First-principles data

## orthorhombic copper dialuminide (No. 65), (010) face, 17.4-Å-thick slab
PET-OMAD-S (machine-learned potential) results
surface formation energy: 1.20 J/m2